{"formula": "thermal ALD of Pt on Pt(111) from Pt(MeCp)(CH3)3, then CH3CH2I, then H2", "case": "doses: 10 Pa for 2 s then 100 Pa for 10 s then 100 Pa for 10 s, with 5 s purges", "xc": "a mean-field microkinetic model on rev-vdW-DF2 (worse than guessing on published processes)", "remark": "this model missed its lab check; the model has no sink for the precursor's carbon, so any that stays limits growth; no growth of Pt, with solid C favoured; that may be false, as this functional puts deposition too far uphill", "net Pt growth per cycle (200 °C) [atoms/nm²]": 0.00, "net Pt growth per cycle (300 °C) [atoms/nm²]": 0.00}